Calculations on the band of the rock of CH3 bonded to N (the highest in wavenumber of 3 such; one mode per cell) at the reacting site before the step NMe2* + H* → HNMe2 (earlier: HNMe2 dissociates at a bond to H) on clean (111) surface of rhodium (cell area 1.0 nm²) with r2SCAN+rVV10 (remark: such values missed their lab check in r2SCAN+rVV10) yield a harmonic frequency of 1201 cm^-1 and a harmonic wavenumber ν̃ of the deuterated analogue (D instead of H) of 1048 cm^-1.
With DFT (PBEsol), we obtain for the band of the antisymmetric C-H stretch of CH3 bonded to N (mixed with the antisymmetric C-H stretch of CH3 bonded to C; the higher in wavenumber of 2 such; 2 modes per cell) at the reacting site after the step N-H* + Mo(NtBu)2(NMe2)2 → N-Mo(NtBu)2(NMe2)* + HNMe2 on β-Si3N4(0001) with 6.0 NH2 and 6.0 NH per nm² (1.5 nm² cell) (remark: such values missed their lab check in r2SCAN+rVV10; the product may have lower forms) an intensity-weighted band center in the harmonic approximation of 3022 cm^-1.
With r2SCAN+rVV10, we obtain for a gain peak (mostly the symmetric C-H stretch of CH3 bonded to Pt) in the infrared difference spectrum (after less before, reacting groups only, field normal to the surface, 20 cm-1 line width) of the step Pt(MeCp)Me3 → C9H15Pt* + H* (Pt(MeCp)Me3 dissociates at a C-H bond of the ring's methyl) on Ru(0001) covered by a quarter monolayer of hcp-hollow O in a (2×2) structure (cell area 1.0 nm²) (remark: such values missed their lab check in r2SCAN+rVV10; the product may have lower forms) a harmonic frequency of 3020 cm^-1.
Calculations on the band of the bend of OH bonded to Si (the higher in wavenumber of 2 such; one mode per cell) at the reacting site before the step Al-O-H* + Hf(NMe2)4 → Al-O-Hf(NMe2)3* + HNMe2 (earlier: AlMe3 monomer binds at O-H and loses Me as CH4, then H2O replaces the grafted group's Me with OH, releasing CH4 (twice)) on low-cristobalite SiO₂(101) (single-silanol coverage: 4.9 nm⁻²) (cell area 1.6 nm²) with DFT (PBEsol) (remark: such values missed their lab check in r2SCAN+rVV10) yield a harmonic frequency of 1098 cm^-1.
With HSE06 at r2SCAN's lattice, we obtain for the Hf_La–Si_La complex in hexagonal lanthanum(III) oxide (charge +2, at a 4-fold site of O, C1 but nearly Cs symmetry, local vibrational mode: the 2nd highest of 4 found about its light atoms) (remark: its lab check passed, but had no case like this) a harmonic vibrational frequency of 845 cm^-1.
With rev-vdW-DF2, we obtain for the band of the antisymmetric Si-C stretch of C bonded to four Si (mixed with the bend of SiH bonded to C and two Si; skeletal bend at C bonded to four Si; one mode per cell) at the reacting site after the step SiH2Cl2(g) → SiHCl2* + H* (at the two atoms of one dimer (bare Si and bare C)) on clean 2×1-reconstructed Si(001) surface (cell area 2.4 nm²) (remark: the product may have lower forms; less sure, as it couples to atoms that were held) a harmonic frequency of 611 cm^-1.
With RPBE at r2SCAN's lattice, we obtain for the B_Al–Ca_Al complex in aluminum nitride (charge -1, Cs symmetry, local vibrational mode: the 3rd highest of 3, mostly of atoms other than the defect's B, in a phonon gap) (remark: its lab check passed, but had no case like this) a harmonic vibrational frequency of 602 cm^-1.
With r2SCAN meta-GGA, we obtain for the C_O–Si_Ga complex in β-gallia (space group C2/m) (charge -1, at a 4-fold site of O and a 4-fold site of Ga, Cs symmetry, local vibrational mode: the 2nd highest of 2) (remark: its lab check passed, but had no case like this; may lie within the host's longitudinal optical band) a harmonic vibrational frequency of 817 cm^-1.
Calculations on Cd on Ga's site next to Si on Ga's site in wurtzite GaN (space group P63mc) (charge 0, C1 symmetry, local vibrational mode: the 3rd highest of 10 found about its light atoms, mainly a stretch of N-Si) with RPBE at r2SCAN's lattice (remark: the defect has a further local mode, which wasn't calculated; may lie within the host's longitudinal optical band) yield a harmonic vibrational frequency of 765 cm^-1.
Calculations on the band of the bend of CH bonded to two C and two Ta (mixed with the C-C stretch of CH bonded to two C and Ta; the highest in wavenumber of 9 such; one mode per cell) at the reacting site after the step RuCp2 → Ru(C5H5)* + C5H5* on clean (110) surface of tantalum (cell area 1.2 nm²) with rev-vdW-DF2 (remark: such values missed their lab check in r2SCAN+rVV10; the product may have lower forms) yield a harmonic frequency of 1284 cm^-1.
Calculations on the C_As–V_As complex in gallium(III) arsenide (charge +2, Cs symmetry, local vibrational mode: the highest of 3, mainly a stretch of Ga-C) with PBEsol at r2SCAN's lattice yield a harmonic mode frequency ω (64-site supercell, Brillouin zone sampled at one point) of 629 cm^-1.
With r2SCAN+rVV10, we obtain for the band of the Si-O stretch of O bonded to Ga and Si (mixed with the Ga-O stretch of O bonded to Ga and Si; one mode per cell) at the reacting site after the step O-H* + SiMe3(NMe2) → O-SiMe3* + HNMe2 on amorphous InGaZnO₄ surface with 6.9 OH groups per nm² (cell area 1.2 nm²) (remark: such values missed their lab check in r2SCAN+rVV10; one small patch, and a learned potential made the glass; the product may have lower forms) a harmonic frequency of 1002 cm^-1.
Calculations on the N_O–Si_Zn complex in zinc(II) oxide (charge +1, Cs symmetry, local vibrational mode: the 6th highest of 10) with r2SCAN meta-GGA (remark: its lab check passed, but had no case like this; may lie within the host's longitudinal optical band) yield a harmonic vibrational frequency of 591 cm^-1 and a harmonic LVM frequency ω with ³⁰Si instead of ²⁸Si as the defect Si atom of 591 cm^-1.
Calculations on vanadium (V, which isn't a vacancy) on Si's site next to interstitial C in 4H-SiC (space group P63mc) (4H polytype, charge +1, C3v symmetry, local vibrational mode: the only one, mainly a stretch of C-C) with r2SCAN meta-GGA (remark: the ground state's spin is unsure) yield a harmonic vibrational frequency of 1613 cm^-1, a harmonic LVM frequency (defect carbon as ¹³C instead of ¹²C) of 1576 cm^-1 and a harmonic LVM frequency ω with ¹³C instead of ¹²C at one neighbour 1.32 Å from the defect C atom of 1589 cm^-1.
With PBEsol at r2SCAN's lattice, we obtain for P on Te's site next to interstitial H in ZnTe (space group F-43m) (charge 0, C3v symmetry, local vibrational mode: the 2nd highest of 7 found about its light atoms, a bend or wag of H across its bond to P, 2-fold degenerate) (remark: the defect has a further local mode, which wasn't calculated) a harmonic mode frequency ω (64-site supercell, Brillouin zone sampled at one point) of 513 cm^-1.
Calculations on the band of the Ge-H stretch of GeH bonded to three Ge (4 modes per cell) at the reacting site after the step S-H* + HfCl4 → S-HfCl3* + HCl on Ge(100)-(2×1) with coadsorbed SH and H (one pair per dimer, all SH along one edge of the dimer row) (cell area 1.3 nm²) with r2SCAN+rVV10 (remark: the product may have lower forms) yield an intensity-weighted band center in the harmonic approximation of 2103 cm^-1, an anharmonic vibrational frequency in the Morse approximation of 2023 cm^-1 and a harmonic wavenumber ν̃ of the deuterated analogue (D instead of H) of 1497 cm^-1.
Calculations on the Ca_Zr–N_O complex in monoclinic zirconium oxide (charge +1, at a 3-fold site of O, C1 symmetry, local vibrational mode: the only one, mainly a stretch of O-N) with HSE06 at r2SCAN's lattice (remark: its lab check passed, but had no case like this) yield a harmonic vibrational frequency of 1538 cm^-1.
With RPBE at r2SCAN's lattice, we obtain for the Si_In–V_In complex in indium(III) phosphide (charge -1, C1 symmetry, local vibrational mode: the 3rd highest of 7) a harmonic mode frequency ω (64-site supercell, Brillouin zone sampled at one point) of 393 cm^-1.
Calculations on the band of the antisymmetric P-H stretch of PH2 bonded to Si (one mode per cell) at the reacting site after the step PH3(g) → PH2* + H* (at the two atoms of one dimer (bare Si and bare Si)) on clean Si₀.₂₅Ge₀.₇₅(001) with the 2×1 reconstruction (cell area 2.5 nm²) with rev-vdW-DF2 (remark: the product may have lower forms) yield a harmonic frequency of 2269 cm^-1.
Calculations on the band of the rock of CH2 bonded to two C (the lower in wavenumber of 2 such; one mode per cell) at the reacting site after the step Ru(chd)(CO)3 → Ru(chd)(CO)2* + CO (chd = 1,3-cyclohexadiene) on hydroxylated α-Al₂O₃(0001) surface with 15.3 bridging OH groups per nm² (cell area 1.4 nm²) with r2SCAN+rVV10 (remark: such values missed their lab check in r2SCAN+rVV10; the product may have lower forms) yield a harmonic frequency of 817 cm^-1 and a harmonic wavenumber ν̃ of the deuterated analogue (D instead of H) of 625 cm^-1.
With r2SCAN meta-GGA, we obtain for the Mg_Hf–N_O complex in ordered Hf₀.₅Zr₀.₅O₂ (space group Pc) (polar orthorhombic phase, Hf and Zr in alternate (001) planes, charge -1, at a 3-fold site of O, C1 symmetry, local vibrational mode: the only one, mainly a stretch of O-N) (remark: its lab check passed, but had no case like this; may lie within the host's longitudinal optical band) a harmonic vibrational frequency of 813 cm^-1, a harmonic wavenumber after ¹⁴N → ¹⁵N isotopic substitution at the defect N atom of 796 cm^-1 and a ¹⁸O-labelled mode wavenumber in the harmonic approximation (label replacing one ¹⁶O at 1.52 Å from the N of the defect) of 798 cm^-1.
Calculations on the band of the Ir-H stretch of IrH bonded to 9 Ir and Si (one mode per cell) at the reacting site after the step SiH3* → SiH2* + H* (earlier: SiH4 dissociates at its bond to H) on bare Ir(111) (1.0 nm² cell) with rev-vdW-DF2 (remark: such values missed their lab check in r2SCAN+rVV10; one H had left the Si atom beforehand, which the equation doesn't show; the product may have lower forms) yield a harmonic frequency of 2081 cm^-1.
Calculations on the band of the bend of OH bonded to two Hf (mixed with the antisymmetric Hf-O stretch of O bonded to three Hf; the 3rd highest in wavenumber of 4 such; 2 modes per cell) at the reacting site after the step O-H* + O-HfCl3* → (O)2HfCl2* + HCl (earlier: HfCl4 binds at O-H and loses Cl as HCl; one surface proton had also moved) on hydroxylated m-HfO₂(001) with 7.6 bridging OH/nm² (cell area 1.1 nm²) with rev-vdW-DF2 (remark: such values missed their lab check in r2SCAN+rVV10; the product may have lower forms) yield an intensity-weighted band center in the harmonic approximation of 717 cm^-1.
With rev-vdW-DF2, we obtain for the band of the rock of CH2 bonded to C and Zn (one mode per cell) at the reacting site after the step ZnEt2 → ZnEt* + Et* on bare Mo(110) (1.1 nm² cell) (remark: such values missed their lab check in r2SCAN+rVV10; the product may have lower forms) a harmonic frequency of 577 cm^-1.